DFT results

Formula & Method & Remark & Result \\
\hline
tetragonal Cu2WS4(001)/tetragonal Cu2ZnGeS4(001) & r²SCAN+rVV10 & - & work of separation (WoS) 0.69 J/m2; shortest nearest-neighbour distance across the interface 2.30 angstrom; potential step due to the interface dipole -0.65 eV \\
cubic MgAu (110)/cubic CdTe (110) interface & r²SCAN+rVV10 & this method failed a lab check: work of separation & work of separation (WoS) 0.90 J/m2 \\
cubic NiAl (110)/orthorhombic ZnGeN$_2$ (010) interface & r²SCAN+rVV10 & this method failed a lab check: work of separation & work of separation (WoS) 1.68 J/m2 \\
I-42m Cu2CdSnTe4(101) on P21/c Ba2TiO4(010) & r²SCAN+rVV10 & - & work of separation (WoS) 0.63 J/m2; shortest nearest-neighbour distance across the interface 2.02 angstrom; potential step due to the interface dipole 2.22 eV \\
cubic TaC (100)/L12 ThRh$_3$ (100) interface & r²SCAN+rVV10 & - & work of separation (WoS) 4.33 J/m2; shortest nearest-neighbour distance across the interface 2.04 angstrom; work function of TaC minus that of ThRh$_3$ -1.15 eV \\
C2/m CuAl(001) on Fm-3m ErAs(100) & r²SCAN+rVV10 & - & work of separation (WoS) 1.70 J/m2; shortest nearest-neighbour distance across the interface 2.51 angstrom; work function of CuAl minus that of ErAs 0.41 eV \\
rhombohedral As (0001)/cubic TaC (100) interface & r²SCAN+rVV10 & - & work of separation (WoS) 1.00 J/m2; shortest nearest-neighbour distance across the interface 2.78 angstrom; work function of As minus that of TaC 0.74 eV \\
body-centered tetragonal In (101)/cubic RbGeI$_3$ (110) interface & r²SCAN+rVV10 & this method failed a lab check: work of separation & work of separation (WoS) 0.25 J/m2 \\
Ir(111) on RuO2(101) (rutile structure) & r²SCAN+rVV10 & - & interfacial cleavage energy 2.37 J/m2; work of adhesion (capped at twice the metal surface energy) 2.37 J/m2; contact angle θ 101 deg; interfacial distance 1.69 angstrom \\
cubic YP(100)/tetragonal K2PtCl4(111) & r²SCAN+rVV10 & this method failed a lab check: work of separation & work of separation (WoS) 0.61 J/m2 \\
tetragonal TiAl (110)/cubic AlP (110) interface & r²SCAN+rVV10 & this method failed a lab check: work of separation & work of separation (WoS) 1.79 J/m2 \\
P6/mmm BaAg5(10-10) on R-3m CuAlO2(01-12) & r²SCAN+rVV10 & this method failed a lab check: work of separation & work of separation (WoS) 1.07 J/m2 \\